Computed values

Ru2YCP (space group #15), La_{Y} defect, substituted fraction x = 1/6 / rev-vdW-DF2 (remark: doubtful: it includes the strain energy of another functional's geometry) / substitutional energy: 0.46 eV
TaTiSr2O6 (space group #225), La_{Sr} defect, substituted fraction x = 1/8 / PET-OMAD-S (machine-learned potential) / substitutional energy: 1.92 eV
Cu4La2MgSi3 (space group #21), Zn_{Si} defect (5-fold site), substituted fraction x = 1/9 / PET-OMAD-S (machine-learned potential) / substitutional energy: 1.12 eV
CaTeO4 (space group #13), Sc_{Ca} defect, substituted fraction x = 1/8 / DFT-r2SCAN / substitutional energy: -0.45 eV
SbSe (space group #164), Cl_{Se} defect (site 3 of 3), substituted fraction x = 1/24 / r2SCAN+rVV10 / substitutional energy: 0.01 eV
Ag2AsS3 (space group #8), Se_{S} defect (next to 2 Ag and 2 As), substituted fraction x = 1/15 / DFT-HSE06 (remark: doubtful: the cells may differ in a second way, such as a distortion that only some of them made, so their differences needn't come from the stated change) / substitutional energy: -0.19 eV
CrN2 (space group #194), Nb_{Cr} defect, substituted fraction x = 1/18 / DFT-HSE06 / substitutional energy: -0.42 eV
YB6 (space group #221), Ta_{Y} defect, substituted fraction x = 1/4 / DFT-HSE06 (remark: doubtful: it includes the strain energy of another functional's geometry) / substitutional energy: 4.69 eV
Sr3SiCl2 (space group #12), S_{Cl} defect, substituted fraction x = 1/10 / DFT-r2SCAN / substitutional energy: -0.27 eV
RhTaZr2 (space group #123), W_{Ta} defect, substituted fraction x = 1/8 / DFT-r2SCAN / substitutional energy: 0.08 eV
BaSrGeSe4 (space group P21/m), Pb substituting for Ge, 1 in 4 / MACE-MPA-0 (machine-learned potential) / substitutional energy: 1.17 eV
SnNa2F6 (space group #162), Cl_{F} defect, substituted fraction x = 1/36 / DFT-PBEsol / substitutional energy: 2.36 eV